| Compound | Symmetry | System | Functional | Result |
|---|---|---|---|---|
| SbTe2 | P-3m1 | - | r2SCAN+D4 | energy of exfoliation 20.56 meV Å⁻² |
| trigonal Ni<sub>2</sub>Te | P-3m1 | - | r2SCAN+rVV10 | energy of exfoliation 27.9 meV Å⁻²; E<sub>exf</sub> (no vdW term) 7.85 meV Å⁻² |
| rhombohedral Ge<sub>3</sub>Te<sub>4</sub> | R-3m | - | r2SCAN+D4 | energy of exfoliation 18.7 meV Å⁻² |
| beta-arsenic(III) telluride | - | - | r2SCAN+D4 | energy of exfoliation 18.4 meV Å⁻² |
| NbSe3 | P21/m | - | r2SCAN+rVV10 | energy of exfoliation 26.93 meV Å⁻²; E<sub>exf</sub> (no vdW term) 7.4 meV Å⁻² |
| InSb2Te4 | R-3m | - | r2SCAN+rVV10 | energy of exfoliation 21.8 meV Å⁻²; E<sub>exf</sub> (no vdW term) 6.36 meV Å⁻² |
| rhombohedral ZnNiBa<sub>2</sub> | R3m | - | r2SCAN+rVV10 | energy of exfoliation 37.1 meV Å⁻² |
| rhombohedral germanium monoselenide | - | - | r2SCAN+D4 | energy of exfoliation 15.9 meV Å⁻²; E<sub>exf</sub> (no vdW term) 4.49 meV Å⁻² |
| SbAsSe3 | Pnma | - | r2SCAN+D4 | energy of exfoliation 19.6 meV Å⁻² |
| LaMnC | P4/nmm | - | r2SCAN+rVV10 | energy of exfoliation 82.9 meV Å⁻² |
| Ge5Te6 | R-3m | - | r2SCAN+rVV10 | energy of exfoliation 22.3 meV Å⁻²; E<sub>exf</sub> (no vdW term) 5.88 meV Å⁻² |
| tetragonal Nb<sub>5</sub>Se<sub>2</sub> | I4/mmm | - | r2SCAN+rVV10 | energy of exfoliation 33.87 meV Å⁻² |
| rhombohedral antimony tritelluride | R-3m | - | r2SCAN+D4 | energy of exfoliation 16.5 meV Å⁻² |
| rhombohedral BiSb<sub>3</sub>Te<sub>6</sub> | R-3m | - | r2SCAN+rVV10 | energy of exfoliation 20.0 meV Å⁻²; E<sub>exf</sub> (no vdW term) 5.33 meV Å⁻² |
| rhombohedral Ho<sub>2</sub>NBr<sub>2</sub> | R-3m | - | r2SCAN+rVV10 | energy of exfoliation 17.12 meV Å⁻² |
| trigonal Bi<sub>2</sub>Ge<sub>2</sub>Se<sub>5</sub> | P-3m1 | orbitals: Bi Ge Se | r2SCAN+rVV10 | energy of exfoliation 19.0 meV Å⁻²; Bi s-projected share of the highest occupied states of the isolated monolayer 4 %; Bi p contribution to the monolayer valence band maximum 3 %; Ge s-projected share of the highest occupied states of the isolated monolayer 20 %; Ge p contribution to the monolayer valence band maximum 2 %; Se s-projected share of the highest occupied states of the isolated monolayer 1 % |